DFT-r2SCAN gives PuMg$_{3}$Li$_{2}$O$_{6}$ (C2/m, No. 12) a shortest Mg–O bond length of 2.08 Å, a shortest Pu–O bond length of 2.20 Å and a shortest Li–O bond length of 2.21 Å.